Computed values

Compound & Symmetry & Case & Functional & Remark & Magnetic moment [μB per atom] & observed \\
\hline
orthorhombic SrCaRu2O6 & Imm2 & +1% axial strain in the [100] direction & GGA-PBEsol & - & 0.35 & - \\
tetragonal HfCoNiSi2 & I-4m2 & (100) plane strained biaxially by -0.75% & GGA-PBEsol & - & 0.08 & - \\
rhombohedral MoSn3S8 & R-3m & (11-20) plane strained biaxially by -3.6% & rev-vdW-DF2 & doubtful: differences from other cells or methods may come from unequal k-meshes, smearings or other settings & 0.10 & - \\
colquiriite-type LiCaVF6 & - & - & LDA+U & - & 0.22 & - \\
NiAs-type CrAs & P63/mmc & - & r²SCAN & - & 1.38 & CrAs (zincblende, F-43m): saturation moment per atom = 1.5 μB (film, 300 K, epitaxial on GaAs(001), field in plane, SQUID magnetometry) \\
Mn6AuGaC2 & P4/mmm & - & r²SCAN & - & 1.85 & - \\
tetragonal VFeN2 & P-4m2 & - & GGA-PBE & - & 0.17 & - \\
FeBiI & Pmn21 & -2.25% uniaxial strain along [001] & LAK & - & 0.65 & - \\